Q: What does r2SCAN+rVV10 give for CoTiW2S6 [P6_3/mcm]?
A: The computed electronic band gap is 0.0 eV.

Q: What does DFT (r2SCAN) give for Dy2MoO5 [P4/m]?
A: The modulus of rigidity is 69 GPa and the elastic modulus (E) is 182 GPa.

Task: estimate the r2SCAN+rVV10 result for GaTiSbO6 [Imm2].
Answer: average volume per atom 11 Å^3/atom

Task: estimate the DFT (r2SCAN) result for Sr2Cu3Co2N3 [P4mm].
Answer: enthalpy of formation -0.3 eV atom⁻¹

Task: estimate the r2SCAN+rVV10 result for RuAu3P3 [Pmn2_1].
Answer: enthalpy of formation -0.2 eV atom⁻¹

Task: estimate the r2SCAN+rVV10 result for Cu2Ta2Se5 [P2].
Answer: calculated density 7.63 g/cm³, E_hull (compound itself excluded from the hull) 64 meV atom⁻¹, cohesive energy (E_coh) 4.93 eV atom⁻¹ and total DOS at the Fermi energy 0.26 per eV per atom

Q: What does r2SCAN+rVV10 give for Cu2HfRuS5 [Pnma]?
A: The enthalpy of formation is -0.8 eV atom⁻¹.

Task: estimate the r2SCAN+U result for LaCuO3 [C2/m].
Answer: computed electronic band gap 1.3 eV